Calculated properties

CuAu-I ordered InGaAs2 (P-4m2), vacancy of As, an ordered alloy, in its lowest form at each charge; HSE06 (remark: not checked against measurements); trace of the relaxation volume tensor for q = +1, E<sub>F</sub> at the VBM: -8.0 Å3; charge-state +1 relaxation volume, Fermi level pinned to the conduction band edge: 8.7 Å3; gradient of formation energy against tensile biaxial strain, (001) plane, charge +1, p-type limit (E<sub>F</sub> at VBM): 31 meV/%; min ∂E<sub>form</sub>/∂ε for uniaxial stress along tetragonal [100], tension positive, minimum taken over orientations, charge state q = +1, ε<sub>F</sub> = VBM: -57 meV/%; upper limit over orientations of the formation energy vs. tensile strain slope, [100] uniaxial stress in the tetragonal setting, charge +1, Fermi energy at the valence band edge: 87 meV/%
Br⁺ fragment ion production via e⁻ + CF<sub>2</sub>BrI → CF<sub>2</sub>I + Br⁺ + 2e⁻ in the gas phase; ωB97M-V//ωB97X-D3(BJ); 0 K thermochemical threshold energy: 14.37 eV
boron replacing one host atom in the outermost plane of the rhodium (111) surface, B relaxes off the site; rev-vdW-DF2 (remark: this method missed its lab check on pure metals); substitutional impurity formation energy (μ_B set by gaseous BH<sub>3</sub> minus 3/2 H<sub>2</sub>, μ_Rh by bulk solid Rh): -0.61 eV; energy of segregation from the corresponding site 4.3 Å deep to this site (negative if favorable): -0.84 eV
amorphous mixed oxide of indium, gallium and zinc in the atomic proportions 1:2:1, H atom (of a hydroxyl; nearest O at 0.967 and 2.31 Å; its O has In at 2.12 Å (which has 6 O), In at 2.31 Å (6 O)) at interstitial H (charge +1; as a hydroxyl; nearest metals In at 2.7 Å, Ga at 2.9 Å, In at 2.9 Å, Ga at 3.2 Å and Ga at 3.3 Å); r2SCAN (remark: such values missed their lab check, which had only other elements; a learned potential made the glass; includes a lasting rearrangement of the glass); NQCC C_Q for ²H: 0.299 MHz; electric-field-gradient (EFG) asymmetry η: 0.02
elementary step CH<sub>3</sub>CHCH* + * → CH<sub>3</sub>CCH* + H* on tetragonal MoSi<sub>2</sub>(112) with Si termination; r2SCAN+rVV10//rev-vdW-DF2 (remark: the same calculation in rev-vdW-DF2 missed its lab check; the surface itself rearranges; the saddle is mainly another motion than the bond's breaking); forward activation barrier from the adsorbed reactant: 1.47 eV
ferroelectric o-phase (Pca21) Hf<sub>0.5</sub>Zr<sub>0.5</sub>O<sub>2</sub> (001) layer between two grounded Mo (110) contacts, 8 cation planes thick, ordered alloy, bcc Mo strained to fit the film, abrupt single-domain model, polarization counted from cubic fluorite, with Y in place of all the outermost cations and 1/2 O removed for each outermost cation at its top interface, polarized away from the top interface; HSE06 band edges on the r2SCAN+rVV10 line-up (remark: this method missed its lab check); E<sub>C</sub> − E<sub>F</sub> at the interface that the polarisation points away from: 3.48 eV; electron Schottky barrier height with polarization pointing toward the interface: 1.77 eV; φ<sub>Bp</sub> at the interface where P points from the electrode into the film: 2.26 eV; E<sub>F</sub> − E<sub>V</sub> at the interface that the polarisation points towards: 3.96 eV
pristine Cu(111) against hydroxylated m-ZrO<sub>2</sub>(-111) carrying 4.5 μ-OH per nm², initial uptake of tetrakis(ethylmethylamido)hafnium with no inhibitor, precursor at 10 Pa; transition-state theory on r2SCAN+rVV10 (no better than guessing on published processes) (remark: this method missed its lab check on sticking probabilities; first steps on ideal surfaces, not a film's selectivity; this approach missed its lab check on selectivity; uptake on Cu(111) may be too high; uptake on ZrO2 may be too high); lg of the substrate-to-substrate uptake rate ratio, Cu(111) divided by ZrO<sub>2</sub>, T = 150 °C: 0.0; lg of the substrate-to-substrate uptake rate ratio, Cu(111) divided by ZrO<sub>2</sub>, T = 250 °C: 0.0; lg of the substrate-to-substrate uptake rate ratio, Cu(111) divided by ZrO<sub>2</sub>, T = 350 °C: 0.0
beta-Si3N4 (P63/m), P on Si's site, charge +1, no free-carrier scattering, averaged over directions; HSE06 (partly with r2SCAN force constants) + T-matrix and Boltzmann transport (remark: the same calculation in r2SCAN missed its lab check on dopants that give free carriers; the defect's scattering is probably a little low; this method makes the pure crystal's conductivity far too high; a defect's relative effect may be much too large); concentration of defects at which the phonon thermal conductivity at room temperature falls by 10%: 1.2e+20 cm^-3